## non-resonant production of the fragment ion pair Sr⁺ + O2CH⁻ by electron impact on gaseous Sr(O2CH)
B2GP-PLYP-D3(BJ)//ωB97X-D3(BJ) results
remark: not checked against measurements
thermochemical onset at 0 K: 6.90 eV

## Hg7K2 [P-3m1, #164], r2SCAN lattice parameters and atomic positions
LAK results
Sharvin conductance per unit area through the (0001) plane: 0.265 ×10¹⁵ S/m²
Sharvin conductance per unit area through the (10-10) plane: 0.267 ×10¹⁵ S/m²
Sharvin conductance per unit area through the (11-20) plane: 0.273 ×10¹⁵ S/m²
Sharvin conductance per unit area through the (10-11) plane: 0.283 ×10¹⁵ S/m²

## unsupported (001) nanosheet comprising 6 cationic layers of t-ZrO2 (P42/nmc), 3.6 × 3.6 × 5.2 Å cell setting, surface peroxide formed by adding 1 O per face per 26 Å² cell
HSE06 on r2SCAN+rVV10 geometries results
remark: this method missed its lab check; the k-mesh can miss a band edge
ionization energy from the bulk VBM averaged over both surfaces: 8.95 eV

## amorphous ternary oxide containing indium and zinc in a mole ratio of 1 to 3, Zn atom (bonded to 5 O; 3.76 Å from the defect) at an O vacancy (charge +2; the missing O was bonded to 1 In and 3 Zn; nearest metals Zn at 1.9 Å, In at 2.6 Å, Zn at 2.7 Å, Zn at 2.7 Å and Zn at 3.1 Å)
r²SCAN results
remark: not checked against measurements; a learned potential made the glass; without the cell's charged background, about 0.2 eV higher per unit of positive charge; with the core hole its sign may differ
initial-state Zn 1s core-level binding energy shift relative to the Zn average in the defect-free film: -0.59 eV
initial-state ΔBE(Zn 1s) vs. the same atom without the defect: 0.08 eV

## hydroxylated bixbyite In2O3(111), with 3.4 bridging OH per nm², Hf atom (in C6H18HfN3; bonded to 3 N, and to 2 O of the surface) of the adsorbed product of the step O-H* + Hf(NMe2)4 → O-Hf(NMe2)3* + HNMe2, coverage 0.56 per nm²
PBEsol ΔSCF on r2SCAN+rVV10 geometries results
remark: not checked against measurements; the product may have lower forms; less sure for a transition metal in a compound
Hf 4f7/2 binding energy shift relative to Hf bonded to 4 N in gas-phase Hf(NMe2)4: -0.56 eV

## Mg2Tl [P-62m], r2SCAN structure
r2SCAN with spin–orbit coupling results
mean Fermi velocity vF: 8.98 ×10⁵ m/s

## aqueous cleavage of the Si-N bond of Si(NH2)2(OH)-NHSiH3 (a cluster model of silicon nitride) by NH2OH (by its O), 3 additional explicit H₂O, etchant at 1 mol L⁻¹, associative reaction path
B3LYP-D4/C-PCM results
remark: this method missed its lab check; probably overstates the barrier, as another protonated group would leave first; ωB97M-V's Si-N barriers are far below those from measured etch rates
Gibbs energy change at 25 °C on going from the structure at the foot of the ωB97M-V barrier to the one at its top: 56.7 kJ/mol

## the reaction CH3CH* → CH2CH* + H* on Si-terminated Mo3Si(110)
optB88-vdW//rev-vdW-DF2 results
remark: not checked against measurements
ΔE_rxn (species adsorbed separately): 0.30 eV

## gas-phase reaction Ge2H6 → GeH2 + GeH4
ωB97M(2)//PBE0-D3(BJ) results
remark: not checked against measurements
enthalpy of reaction at 298 K: 180.3 kJ/mol

## bare TiN(100) surface, reaction Ta(NMe2)5 → C10H29N5Ta* + H* (by C-H scission, with the H going to the surface's N; Ta(NMe2)5 = pentakis(dimethylamido)tantalum), 1.16 nm² surface unit cell
rev-vdW-DF2//r2SCAN+rVV10 results
remark: r2SCAN+rVV10 missed its lab check on barriers; crowded by its periodic images
Ea from the adsorbed state: 1.03 eV
ΔETS (vs. separated reactants): -0.43 eV

## homogeneous gas-phase protolytic reaction between RhCl(PF3)2 and N2H4 producing Rh(NH2NH)(PF3)2 and HCl
transition-state theory with Eckart tunneling on ωB97M-V//ωB97X-D3(BJ) results
remark: this method missed its lab check on rates; overstated, as the saddle lies below the reactants; the pair may be trapped as a complex
log10 rate constant (cm3 molecule-1 s-1, 100 °C, high-P limit): -10.2
log10 rate constant (cm3 molecule-1 s-1, 200 °C, high-P limit): -10.8
log10 rate constant (cm3 molecule-1 s-1, 300 °C, high-P limit): -11.5
log10 rate constant (cm3 molecule-1 s-1, 400 °C, high-P limit): -12.1

## am-InGaZnO4, O atom (bonded to 1 In, 1 Ga and 1 Zn; to 1 In, 1 Ga and 2 Zn without the defect; 3.64 Å from the defect) at interstitial H (charge -1; as a hydroxyl; nearest metals Ga at 2.6 Å, Zn at 2.6 Å, Zn at 2.7 Å, In at 3.0 Å and Ga at 3.2 Å)
HSE06 on r2SCAN geometries results
remark: such values missed their lab check; a learned potential made the glass; it may ionize in a larger cell; metals trap two of the electrons, and in HSE06 such forms are almost never as stable as charge +1; includes a lasting rearrangement of the glass
¹⁷O quadrupolar coupling constant C_Q: 5.17 MHz

## ruthenium (Ru) [P63/mmc, #194], adsorbed C* on the (0001) facet, close-packed A step with fourfold microfacet, stepped (01-19) without reconstruction (A and B steps alternate, average terrace width 10.5 Å), C* in a terrace-center fcc hollow, 3-fold coordinated by terrace Ru, 8.1 Å of step per C*
PBEsol results
height h above the ideal (unrelaxed) terrace: 1.03 Å
closest C-Ru contact: 1.92 Å

## the third intermediate in the aqueous cleavage of the Si-O bond of SiF3-OSi(NH2)3 (a cluster model of silicon oxynitride) by water, 3 further explicit waters, in pure water, associative path; at this point: adduct
ωB97M-V/SMD//B3LYP-D4 results
Wiberg index of the scissile Si–O bond to the leaving group: 0.40
intrinsic atomic orbital (IAO) charge on the Si center: 2.02 e
IAO atomic charge on the departing O atom: -0.86 e

## a free-standing (011) film of 8 cation layers cut from monoclinic (P21/c) HfO2, with 4 H2O taken up on each face per 37 Å² cell
LDA on r2SCAN+rVV10 geometries results
remark: not checked against measurements
relative energy ΔE taking the bulk m-phase (P21/c) and isolated H2O at 0 K as zero: -298.4 meV per cation

## Hf0.5Zr0.5O2 in the tetragonal P42/nmc structure with Ba replacing 3.12% of the cations, charge-balanced by vacancies on 1.56% of the O sites, epitaxially strained to the (001) plane of the polar phase at -3% biaxial strain, in its own lowest-energy orientation, single Zr16Hf15BaO63 SQS
LDA results
remark: not checked against measurements; the tetragonal cell is distorted, and is tetragonal only on average
average high-frequency dielectric constant ε∞: 5.32